According to r2SCAN+rVV10, Al (111) on BaBr2 (100), lattice match 2 has a shortest film–substrate distance of 2.80 Å and an interface dipole of -0.104 eV. At the r2SCAN+rVV10 with HSE06 band edges level, monolayer GaS on Pt(111) (remark: this method failed a lab check: a barrier's change between two contacts, against spectra) shows an n-SBH of 1.10 eV and a p-SBH of 2.17 eV. According to HSE06 with spin–orbit coupling, the In0.25Ga0.75As0.6875Sb0.3125/Al0.625Ga0.375As0.4375Sb0.5625 heterojunction (substrate: InP(001)) has a ΔEc (Al0.625Ga0.375As0.4375Sb0.5625 relative to In0.25Ga0.75As0.6875Sb0.3125) of 0.808 eV, a ΔEv (In0.25Ga0.75As0.6875Sb0.3125 relative to Al0.625Ga0.375As0.4375Sb0.5625) of 0.129 eV, a calculated Eg(In0.25Ga0.75As0.6875Sb0.3125) of 0.550 eV and a calculated Eg(Al0.625Ga0.375As0.4375Sb0.5625) of 1.49 eV. According to r2SCAN+rVV10 with HSE06 band edges, SrF2 (110) deposited on C-type Pr2O3 (110) (remark: 4f levels left out) has a ΔEv (SrF2 relative to Pr2O3) of -3.27 eV and a ΔEc (SrF2 relative to Pr2O3) of 0.751 eV. At the G0W0 with spin-orbit coupling level, Ca2Pb2ZrTi3O12 [P4, tetragonal] shows a calculated bandgap energy of 3.58 eV. At the r2SCAN+rVV10 with HSE06 band edges level, BeO (10-10) deposited on BaO2 (001) shows a ΔEv (BeO relative to BaO2) of -1.96 eV and a ΔEc (BeO relative to BaO2) of 3.78 eV. According to r2SCAN+rVV10, monolayer WS2 on Pt(110) has a Wad (unrelaxed) of 1.65 J m-2, an out-of-plane spacing between the 2D layer and the electrode of 2.19 Å, a WF of the contact of 5.41 eV and a sheet-induced vacuum level shift of -0.625 eV. At the HSE06 with spin–orbit coupling level, In0.25Al0.75N/GaN on In0.1875Ga0.8125N(10−10) shows a calculated Eg(In0.25Al0.75N) of 3.29 eV and a calculated Eg(GaN) of 2.86 eV. According to r2SCAN+rVV10 with HSE06 band edges, CaMoO4 (112) deposited on LaVO4 (001) has a ΔEv (CaMoO4 relative to LaVO4) of 0.0555 eV and a ΔEc (CaMoO4 relative to LaVO4) of -0.243 eV. At the r2SCAN+rVV10 with HSE06 band edges level, MgAl2O4 (111) deposited on ScAl3N4 (010) [wurtzite (11-20)] shows a ΔEv (MgAl2O4 relative to ScAl3N4) of -0.935 eV and a ΔEc (MgAl2O4 relative to ScAl3N4) of 1.29 eV. According to r2SCAN+rVV10, V3Sn (110) on BaSnO3 (110) has a shortest film–substrate distance of 1.87 Å and an interface dipole of -0.0788 eV. According to DFT-r2SCAN, a film of Au on a-Al2O3 (remark: a learned potential made the glass; this method failed a lab check: effective work function on HfO₂) has a Φm,eff of 5.20 eV. At the r2SCAN+rVV10 level, TiTe2 (0001) on Bi2Ru2O7 (111) shows a work of separation (WoS) of 0.695 J m-2, a shortest film–substrate distance of 2.95 Å and a contact potential across the interface of 1.13 eV. At the r2SCAN+rVV10 with HSE06 band edges level, RbCl (100) deposited on Ag2SiS3 (001) shows a ΔEv (RbCl relative to Ag2SiS3) of -1.65 eV and a ΔEc (RbCl relative to Ag2SiS3) of 2.14 eV. At the DFT-r2SCAN level, MgTa4N3 [P63/mmc] shows a mean atomic volume of 12.6 Å^3/atom. According to r2SCAN+rVV10, Lu2O3 (100) on 4H SiC (11-20) has a work of separation (WoS) of 1.80 J m-2, a shortest film–substrate distance of 1.63 Å and an interface dipole of -0.518 eV.